formula; space group; theory; result
tetragonal Ca2Zn3Ga4Si (calcium zinc gallium silicide); P-4m2; r2SCAN; "mean Ca Bader volume 14.3 Å3; mean Zn Bader volume 18.2 Å3; mean Ga Bader volume 20.3 Å3; mean Si Bader volume 21.5 Å3"
Ni5Pt2Si3; Cmc21; r2SCAN; "mean Ni Bader volume 11.3 Å3; mean Pt Bader volume 17.8 Å3; mean Si Bader volume 9.6 Å3"
trigonal K3NaMg2Cl8 (potassium sodium magnesium chloride); P-3m1; r²SCAN+rVV10; "mean K Bader volume 23.7 Å3; mean Na Bader volume 8.3 Å3; mean Mg Bader volume 5.8 Å3; mean Cl Bader volume 37.9 Å3"
tetragonal VWN (vanadium tungsten nitride); P4/nmm; r2SCAN; "mean V Bader volume 8.1 Å3; mean W Bader volume 15.7 Å3; mean N Bader volume 9.5 Å3"
La2Mo2Ge2C; C2/m; r2SCAN; "mean La Bader volume 21.8 Å3; mean Mo Bader volume 18.1 Å3; mean Ge Bader volume 23.2 Å3; mean C Bader volume 14.6 Å3"
monoclinic Ca2CrO3(PO4); Cm; r²SCAN+U; "mean Ca Bader volume 12.4 Å3; mean Cr Bader volume 7.6 Å3; mean P Bader volume 2.8 Å3; mean O Bader volume 16.6 Å3"
SrMg2In4Al; R-3m; r2SCAN; "mean Sr Bader volume 22.0 Å3; mean Mg Bader volume 9.7 Å3; mean In Bader volume 36.5 Å3; mean Al Bader volume 19.4 Å3"
MoNi6Ga; P4/mmm; r2SCAN; "mean Mo Bader volume 12.6 Å3; mean Ni Bader volume 11.1 Å3; mean Ga Bader volume 11.3 Å3"
rhombohedral BaBiF6 (barium bismuth fluoride); R-3m; r2SCAN; "mean Ba Bader volume 23.9 Å3; mean Bi Bader volume 15.0 Å3; mean F Bader volume 15.4 Å3"
triclinic Ca(OH)Cl·4H2O; P-1; r²SCAN+rVV10; "mean Ca Bader volume 11.8 Å3; mean O Bader volume 15.6 Å3; mean H Bader volume 2.0 Å3; mean Cl Bader volume 33.8 Å3"
monoclinic Ti-Ta-Nb compound Ti3TaNb; C2/m; r2SCAN; "mean Ti Bader volume 14.1 Å3; mean Ta Bader volume 22.9 Å3; mean Nb Bader volume 22.8 Å3"
monoclinic NaNi2CoO6 (sodium nickel cobalt oxide); C2/m; r²SCAN+U; "mean Na Bader volume 9.3 Å3; mean Ni Bader volume 6.6 Å3; mean Co Bader volume 7.2 Å3; mean O Bader volume 13.3 Å3"
Na4EuSi2Se6; C2; r²SCAN+rVV10; "mean Na Bader volume 9.7 Å3; mean Eu Bader volume 21.3 Å3; mean Si Bader volume 10.8 Å3; mean Se Bader volume 39.8 Å3"
trigonal CsGd(SeO4)2; P-3; r2SCAN; "mean Cs Bader volume 37.6 Å3; mean Gd Bader volume 15.0 Å3; mean Se Bader volume 8.5 Å3; mean O Bader volume 18.8 Å3"
monoclinic Ba-Rh-In compound Ba6RhIn2; P21/c; r2SCAN; "mean Ba Bader volume 39.5 Å3; mean Rh Bader volume 37.4 Å3; mean In Bader volume 69.2 Å3"
C-type Y2O3; -; r2SCAN; "mean Y Bader volume 12.9 Å3; mean O Bader volume 16.3 Å3"
quaternary Heusler MnFeCoSi; -; r2SCAN; "mean Mn Bader volume 10.5 Å3; mean Fe Bader volume 10.4 Å3; mean Co Bader volume 11.3 Å3; mean Si Bader volume 12.8 Å3"
orthorhombic Y2AlGe2 (yttrium aluminum germanide); Immm; r2SCAN; "mean Y Bader volume 16.7 Å3; mean Al Bader volume 17.4 Å3; mean Ge Bader volume 28.0 Å3"
orthorhombic Ca-Sn compound CaSn4; Cmcm; r2SCAN; "mean Ca Bader volume 15.2 Å3; mean Sn Bader volume 30.6 Å3"
rhombohedral MnIn2HfO6 (manganese indium hafnium oxide); R3; r²SCAN+U; "mean Mn Bader volume 10.4 Å3; mean In Bader volume 12.0 Å3; mean Hf Bader volume 10.2 Å3; mean O Bader volume 13.4 Å3"
orthorhombic Sr-Ag-Au compound Sr2AgAu2; Immm; r2SCAN; "mean Sr Bader volume 20.0 Å3; mean Ag Bader volume 28.0 Å3; mean Au Bader volume 32.4 Å3"
monoclinic Na2CdGe2Se6; Cc; r²SCAN+rVV10; "mean Na Bader volume 10.7 Å3; mean Cd Bader volume 21.1 Å3; mean Ge Bader volume 15.2 Å3; mean Se Bader volume 37.6 Å3"
V2Cr4Ge3C3; C2/c; r2SCAN; "mean V Bader volume 8.9 Å3; mean Cr Bader volume 9.2 Å3; mean Ge Bader volume 17.5 Å3; mean C Bader volume 10.3 Å3"
monoclinic Ti-Ta-V compound Ti2Ta6V; C2/m; r2SCAN; "mean Ti Bader volume 11.6 Å3; mean Ta Bader volume 20.1 Å3; mean V Bader volume 13.6 Å3"